Simulation summary

normal spinel MgAl₂O₄, (001) in-plane biaxial strain of -4.5%; PET-OMAD-S+D3(BJ) (machine-learned potential); energy relative to the unstrained structure 32.26 meV/atom; average in-plane stress (σ_xx + σ_yy)/2 (tensile > 0) -12.59 GPa
rocksalt NbC [Fm3̄m], -1.2% axial strain in the [110] direction; PET-OMAD-S (machine-learned potential); energy relative to the unstrained structure 1.567 meV/atom; uniaxial normal stress (compression negative) -3.786 GPa
cubic AlSb, +1.5% axial strain in the [111] direction; PET-OMat-S (machine-learned potential); energy relative to the unstrained structure 1.826 meV/atom; uniaxial normal stress (compression negative) 1.293 GPa
InBN₂ [P4̄m2], (110) in-plane biaxial strain of +1%; SevenNet-0 (machine-learned potential); energy relative to the unstrained structure 1.502 meV/atom; average in-plane stress (σ_xx + σ_yy)/2 (tensile > 0) 2.315 GPa
NaCl-type BaSe, (001) in-plane biaxial strain of -1%; PET-MAD-S 1.6 (machine-learned potential); energy relative to the unstrained structure 2.274 meV/atom; average in-plane stress (σ_xx + σ_yy)/2 (tensile > 0) -1.041 GPa
Sn2GeSi [P-4m2], +3% uniaxial strain along [001], other dimensions held; DFT (LDA); energy relative to the unstrained structure 7.338 meV/atom; uniaxial normal stress (compression negative) 2.904 GPa
ordered Ge₀.₂₅Si₀.₇₅ [P4̄m2], (001) in-plane biaxial strain of -1.6%; MACE-MPA-0 (machine-learned potential); energy relative to the unstrained structure 4.085 meV/atom; average in-plane stress (σ_xx + σ_yy)/2 (tensile > 0) -1.964 GPa
ordered AlP₀.₅Sb₀.₅ [P3m1], (0001) in-plane biaxial strain of -4.5%, no out-of-plane cell relaxation; DFT-PBEsol; energy relative to the unstrained structure 55.04 meV/atom; average in-plane stress (σ_xx + σ_yy)/2 (tensile > 0) -8.690 GPa
PbTiO₃ [P4mm], (001) in-plane biaxial strain of +2.25%, no out-of-plane cell relaxation; DFT-PBE (remark: doubtful: it relaxed to a cell whose proportions differ from the given one's by over 8%); energy relative to the unstrained structure 10.60 meV/atom; average in-plane stress (σ_xx + σ_yy)/2 (tensile > 0) 5.059 GPa
zinc-blende InP [F-43m], -1% uniaxial strain along [111]; LAK; energy relative to the unstrained structure 1.151 meV/atom; uniaxial normal stress (compression negative) -1.246 GPa
zincblende CdS [F4̄3m], (110) in-plane biaxial strain of +2.25%; Stillinger-Weber (force field); energy relative to the unstrained structure 10.25 meV/atom; average in-plane stress (σ_xx + σ_yy)/2 (tensile > 0) 2.865 GPa
rhombohedral Al₄C₃, (0001) in-plane biaxial strain of -2.4%; DFT-PBEsol; energy relative to the unstrained structure 19.20 meV/atom; average in-plane stress (σ_xx + σ_yy)/2 (tensile > 0) -11.68 GPa